Simulation summary

formula & system & functional & remark & proportion of the CBM wavefunction residing on S [%] & conduction band edge spin splitting (minority minus majority) [eV] \\
\hline
AlSb (F-43m) at 6.25% S occupancy of the Sb site (1.1×10²¹ S atoms per cm³) & periodic array of neutral dopants, at the undoped r2SCAN+rVV10 lattice, no spin-orbit coupling & TASK on r²SCAN geometries & not checked against measurements; dopant states pin the Fermi level, so the carrier count is an estimate & 11 & 0.174 \\